Computed values

[DD-PBE0 on HSE06 geometries] Si-I, vanadium substitutional, charge -1, spin 1, about Td symmetry, nucleus: V with 4 Si at 2.44 to 2.45 Å, part of the defect and with the most spin (remark: transition-metal guests' couplings missed their lab check; the orbital term is left out, and may be large): ⁵¹V isotropic HFCC = -26.4 MHz, A_dip(⁵¹V) (A∥ = A_iso + 2A_dip) = 0.00 MHz